Computed values

With PBEsol, we obtain for Cu₁₂Pt₃Rh in P4/mmm an elastic constant C33 of 236.2 GPa, an elastic constant C44 of 94.99 GPa and a Voigt-Reuss-Hill Poisson ratio ν_VRH of 0.366. Calculations on Ru₂LaGeP in I4mm with PBEsol yield an elastic constant C33 of 169.2 GPa, an elastic constant C44 of 86.66 GPa, a Voigt-Reuss-Hill Poisson ratio ν_VRH of 0.245, a longitudinal sound velocity v_l (polycrystalline) of 5.466 km/s, a polycrystalline transverse sound velocity of 3.177 km/s and a Θ_D (elastic) of 405.1 K. Calculations on MnAuAg in I4mm with PBEsol yield an elastic constant C33 of 182.1 GPa, an elastic constant C44 of 70.34 GPa and a maximum local spin moment of 3.906 Bohr magnetons. With PBEsol, we obtain for CoNiSn4 in R-3m an elastic constant C33 of 153.6 GPa, an elastic constant C44 of 50.49 GPa, a Voigt-Reuss-Hill Poisson ratio ν_VRH of 0.308, a longitudinal sound velocity v_l (polycrystalline) of 4.363 km/s, a polycrystalline transverse sound velocity of 2.300 km/s and a Θ_D (elastic) of 285.1 K.